Simulation summary

| Formula | Symmetry | System | Functional | Result |
|---|---|---|---|---|
| Co4 Mn2 Sb1 Ti1 | P4/mmm | 1:1 superlattice | DFT-PBEsol | density of states within about 0.4 eV of the Fermi energy 0.445 states/eV per atom; spin polarization around the Fermi energy 23.84 %; largest local spin magnetic moment μ_spin 3.407 μ_B |
| WGeSi | I4mm | - | DFT (LDA) | density of states within about 0.4 eV of the Fermi energy 0.202 states/eV per atom |